Calculated properties

TbNi2Sb2 (P4/nmm)
functional: r2SCAN
formation energy: -0.6 eV/atom